Computed values

Formula; Symmetry; Case; Theory; Remark; Result
rocksalt CdO; -; -; rVV10; -; "density of states within about 0.4 eV of the Fermi energy 0.330 states/eV per atom; highest zone-center phonon frequency of the computed cell 393.7 cm^-1"
9R-BaRuO3; -; -; AM05; -; density of states within about 0.4 eV of the Fermi energy 0.591 states/eV per atom
tetragonal NbMoV2C2; P4mm; -; r2SCAN; -; "density of states within about 0.4 eV of the Fermi energy 0.566 states/eV per atom; highest zone-center phonon frequency of the computed cell 712.1 cm^-1"
Mg2CuAgAl2; C2/m; -; r2SCAN+rVV10; -; "density of states within about 0.4 eV of the Fermi energy 0.240 states/eV per atom; mixing energy relative to MgCuAl and MgAgAl in the Imma structure 9.337 meV atom⁻¹"
monoclinic TaNbMo10; C2/m; -; rVV10; -; density of states within about 0.4 eV of the Fermi energy 0.547 states/eV per atom
L12 Ni3Ge; -; -; HSE06; -; density of states within about 0.4 eV of the Fermi energy 0.435 states/eV per atom
monoclinic Ag2In4Ni2Bi3Sb; C2; -; PBEsol; -; density of states within about 0.4 eV of the Fermi energy 0.463 states/eV per atom
Ca4YScS6; C2/m; -; HSE06; -; density of states within about 0.4 eV of the Fermi energy 0.275 states/eV per atom
monoclinic MgSc2In; C2/m; -; PBEsol; -; density of states within about 0.4 eV of the Fermi energy 0.871 states/eV per atom
Co2NiAl; P4/mmm; -; PBEsol; -; "density of states within about 0.4 eV of the Fermi energy 1.186 states/eV per atom; near-EF spin polarization -60.96 %; highest zone-center phonon frequency of the computed cell 375.6 cm^-1; maximum local spin moment 1.320 Bohr magnetons"
monoclinic TaGa; P21/m; -; PBEsol; -; "density of states within about 0.4 eV of the Fermi energy 0.266 states/eV per atom; highest zone-center phonon frequency of the computed cell 303.0 cm^-1"
HfCdGa2; C2/m; -; WC; -; density of states within about 0.4 eV of the Fermi energy 0.328 states/eV per atom
Hf2TiTe3H6; Cm; -; PBEsol; -; density of states within about 0.4 eV of the Fermi energy 0.208 states/eV per atom
monoclinic IrAgCu3; Cm; -; r2SCAN; -; "density of states within about 0.4 eV of the Fermi energy 0.519 states/eV per atom; highest zone-center phonon frequency of the computed cell 257.8 cm^-1"
tetragonal Ba3Tl2O6; I4/mmm; -; LDA; -; density of states within about 0.4 eV of the Fermi energy 0.084 states/eV per atom
Hf3SnSe5Te3; P3m1; -; LDA; -; density of states within about 0.4 eV of the Fermi energy 0.240 states/eV per atom
orthorhombic Sc2NiIr; Cmmm; -; PBEsol; doubtful: it relaxed to a cell whose proportions differ from the given one's by over 8%; "density of states within about 0.4 eV of the Fermi energy 0.522 states/eV per atom; highest zone-center phonon frequency of the computed cell 288.3 cm^-1"
cubic Pt4AlGa3Ge4; P-43m; -1% uniaxial deformation along [001]; PBEsol; -; "density of states within about 0.4 eV of the Fermi energy 0.311 states/eV per atom; energy difference ΔE with respect to the unstrained lattice 0.339 meV atom⁻¹; tension-positive uniaxial stress -0.593 GPa"
rhombohedral Ta3NbTe8; R-3m; -; BEEF-vdW; -; density of states within about 0.4 eV of the Fermi energy 0.612 states/eV per atom
orthorhombic Nb3V2Zn; Cmmm; -; r2SCAN; -; "density of states within about 0.4 eV of the Fermi energy 1.162 states/eV per atom; highest zone-center phonon frequency of the computed cell 261.9 cm^-1; mixing energy relative to V5Zn and Nb5Zn in the Cmmm structure 35.17 meV atom⁻¹"
monoclinic Hf2Te5Se; Pm; -; r2SCAN+D3(BJ); -; "density of states within about 0.4 eV of the Fermi energy 0.239 states/eV per atom; highest zone-center phonon frequency of the computed cell 211.0 cm^-1; mixing energy relative to HfSe3 and HfTe3 in the P21/m structure 10.09 meV atom⁻¹"
monoclinic In2Al5N4As3; Cm; -; AM05; -; density of states within about 0.4 eV of the Fermi energy 0.105 states/eV per atom
monoclinic TaNbV3; Cm; -; PBEsol; -; "density of states within about 0.4 eV of the Fermi energy 1.471 states/eV per atom; G_VRH 28.38 GPa; Young's modulus (Voigt–Reuss–Hill average) 81.14 GPa; highest zone-center phonon frequency of the computed cell 227.6 cm^-1; mixing energy relative to TaNb4 and TaV4 in the I4/m structure 32.63 meV atom⁻¹; Poisson's ratio νH in the Hill approximation 0.429"
trigonal Fe2Al3; P-3m1; -; r2SCAN; -; "density of states within about 0.4 eV of the Fermi energy 0.455 states/eV per atom; maximum local spin moment 2.324 Bohr magnetons"